formula & symmetry & system & theory & remark & result \\
\hline
ScN(100)/Sc₂O₃(100) junction, fit 2 & - & - & r2SCAN+rVV10 with HSE06 band edges & - & E_v(ScN) - E_v(Sc₂O₃) 2.85 eV; E_c(ScN) - E_c(Sc₂O₃) -1.91 eV \\
Al(100)/Ba₅Sb₄(001), fit 2 & - & - & r2SCAN+rVV10 & - & closest atomic contact across the interface 2.67 Å; dipole potential step across the interface 1.96 eV \\
P-3m1 MgBr2(0001) on P-3m1 SnS2(0001) & - & - & r2SCAN+rVV10 & - & ideal work of separation (W_sep) 0.236 J m⁻²; closest atomic contact across the interface 3.84 Å; dipole potential step across the interface -0.0266 eV \\
interface of In₀.₁₂₅Al₀.₃₁₂₅Ga₀.₅₆₂₅As with ZnSe₀.₈₇₅Te₀.₁₂₅ on Ge(110) & - & - & HSE06 + SOC & this method failed a lab check: barrier for electrons & E_c(ZnSe₀.₈₇₅Te₀.₁₂₅) - E_c(In₀.₁₂₅Al₀.₃₁₂₅Ga₀.₅₆₂₅As) -0.116 eV \\
Cu(111)/ThO₂(111) stack & - & - & r2SCAN+rVV10 with HSE06 band edges & this method failed a lab check: a barrier's change between two metals on one substrate & electron Schottky barrier 2.36 eV; hole Schottky barrier 3.67 eV \\
P63/mmc Sr(10-10) on Pm-3m MgAu(110) & - & - & r2SCAN+rVV10 & - & ideal work of separation (W_sep) 1.45 J m⁻²; closest atomic contact across the interface 2.95 Å; contact potential difference (CPD) -1.50 eV \\
AlN(112̄0)/MgTiO₃(011̄2) & - & - & r2SCAN+rVV10 & - & ideal work of separation (W_sep) 3.13 J m⁻²; closest atomic contact across the interface 1.80 Å; dipole potential step across the interface 0.586 eV \\
TiN(100)/Ar(100) & - & - & r2SCAN+rVV10 & this method failed a lab check: work of separation & ideal work of separation (W_sep) 0.180 J m⁻² \\
Ta₂N(101̄0)/FeP₂(010) & - & - & r2SCAN+rVV10 & this method failed a lab check: work of separation & ideal work of separation (W_sep) 3.50 J m⁻² \\
SrF₂(110)/NdOCl(001) junction & - & - & r2SCAN+rVV10 with HSE06 band edges & 4f levels left out & E_v(SrF₂) - E_v(NdOCl) -0.999 eV; E_c(SrF₂) - E_c(NdOCl) 2.13 eV \\
GaAs(110)/trigonal Si₃N₄(101̄0) & - & - & r2SCAN+rVV10 & - & ideal work of separation (W_sep) 1.35 J m⁻²; closest atomic contact across the interface 1.91 Å; dipole potential step across the interface 0.359 eV \\
Na3CuTa2Sb2O12 & P42/n & (102) surface & r2SCAN & may be polar & surface energy σ 1.13 J m⁻² \\
AlFeNa₂O₄ & Pc, monoclinic & - & r2SCAN+U & - & mean atomic volume 13.0 Å^3/atom \\
MgO(100)/Na₃OCl(100) junction & - & - & r2SCAN+rVV10 with HSE06 band edges & - & E_v(MgO) - E_v(Na₃OCl) -0.426 eV; E_c(MgO) - E_c(Na₃OCl) 2.61 eV \\
interface of ZnSe₀.₅Te₀.₅ with Hg₀.₁₈₇₅Cd₀.₅Mg₀.₃₁₂₅S₀.₅Se₀.₅ on InP(001) & - & - & HSE06 + SOC & - & E_c(Hg₀.₁₈₇₅Cd₀.₅Mg₀.₃₁₂₅S₀.₅Se₀.₅) - E_c(ZnSe₀.₅Te₀.₅) -0.928 eV; E_v(ZnSe₀.₅Te₀.₅) - E_v(Hg₀.₁₈₇₅Cd₀.₅Mg₀.₃₁₂₅S₀.₅Se₀.₅) 0.850 eV; calculated band gap E_g of ZnSe₀.₅Te₀.₅ 1.94 eV; calculated band gap E_g of Hg₀.₁₈₇₅Cd₀.₅Mg₀.₃₁₂₅S₀.₅Se₀.₅ 1.86 eV \\
LaS(100)/ZnSe(110) stack & - & - & r2SCAN+rVV10 with HSE06 band edges & this method failed a lab check: a barrier's change between two metals on one substrate & electron Schottky barrier 0.695 eV; hole Schottky barrier 1.65 eV \\